Simulation summary

crystal  space group  functional  remark  electron effective mass m* [mₑ]
Ge2SeTe  Pmc21  rev-vdW-DF2  doubtful: two programs disagree under rev-vdW-DF2  0.23